LDA gives tetragonal SrSnP (P4/nmm) an average DOS within approximately ±0.2 eV of the Fermi level of 0.279 states/eV per atom.

LDA predicts that a (10-10) film of La (about 10 Å thick, with Y for the outermost La) has an average DOS within approximately ±0.2 eV of the Fermi level of 2.038 states/eV per atom.